Simulation summary

According to r²SCAN+rVV10, the polar Pca2₁ phase of HfO₂ with 18.8 cat.% Ho and compensating vacancies on 4.69% of O sites (unstressed, disorder represented by a single Hf₂₆Ho₆O₆₁ quasirandom cell) (remark: the polar phase is strongly distorted) has an average dynamical charge of Ho, Born (transverse) of 3.94 e, an average dynamical charge of Hf, Born (transverse) of 5.12 e and an average dynamical charge of O, Born (transverse) of -2.57 e.